When HfSn3Se8 [R-3m] is calculated with MACE-MPA-0 (machine-learned potential), the shear modulus (Hill average) is 16.40 GPa, the Young's modulus (Hill average) is 41.26 GPa, the elastic constant C11 is 54.18 GPa, the elastic constant C12 is 18.42 GPa, the elastic constant C13 is 13.64 GPa and the elastic constant C33 is 55.90 GPa.

In the lab, Si (Fd-3m) shows a transverse speed of sound of 5.35 km/s (298 K, isotropic average from elastic moduli). In the lab, Si (diamond, Fd-3m) shows a Debye temperature of 640 K (300 K). We ran EDIP (force field) on open-framework Si (Si24) and found that its transverse speed of sound in a polycrystal is 3.506 km/s and its elastic Debye temperature is 417.9 K.

We ran MACE-MPA-0 (machine-learned potential) on AuAg9In2 [P4/mmm] (+2.4% biaxial strain in the (100) plane, other dimensions held) and found that its energy relative to the unstrained cell is 9.770 meV/atom and its mean in-plane stress, positive in tension is 3.249 GPa.

We ran SevenNet-l3i5 (machine-learned potential) on simple cubic Sn and found that its highest zone-centre vibration of the computed cell is 85.20 cm⁻¹.

When KCaI3 [P4/mbm] is calculated with PBE, the volume is 44.5 Å³/atom.

When YScTaNbO8 [P2] is calculated with PBEsol, the hole mass (harmonic mean over directions) is 1.923 m_e.

When SiGe [R-3m] (+0.5% strain applied along the [0001] axis) is calculated with r2SCAN, the hole mass (harmonic mean over directions) is 0.164 m_e.

When NiCu [P-6m2] is calculated with PBE, the volume is 11.4 Å³/atom.

We ran PBEsol on an isolated sheet of TaWS4 (constrained to the TaWSe4 lattice) and found that its work function is 6.01 eV.

We ran MACE-MPA-0 (machine-learned potential) on TaNbCN [R3m] (+1% isotropic strain within the (0001) plane) and found that its energy relative to the unstrained cell is 2.710 meV/atom and its mean in-plane stress, positive in tension is 3.805 GPa.

When RbFeF4 [Pmmn] is calculated with r2SCAN, the largest spin moment on one atom is 4.250 μB.

When PbFe2TiO6 [R3] (on the lattice of BaFe2TiO6) is calculated with PBEsol, the net magnetic moment is 0.00 μB/atom.

We ran GFN1-xTB (tight binding) on TlGa3AlAs5 [R3m] and found that its shear modulus (Hill average) is 22.62 GPa, its Young's modulus (Hill average) is 58.93 GPa, its elastic constant C11 is 83.13 GPa, its elastic constant C12 is 34.61 GPa, its elastic constant C13 is 29.33 GPa and its elastic constant C33 is 95.21 GPa.

We ran PET-OMat-S (machine-learned potential) on CsTlCl3 [Fm-3m] and found that its volume is 36.3 Å³/atom.

We ran LDA on Fe2OSe [P4/mmm] (remark: not the ground state) and found that its calculated band gap is 0.00 eV.

We ran MACE-MPA-0 (machine-learned potential) on PbZrO2Se [P4/mmm] and found that its formation energy is -1.92 eV/atom.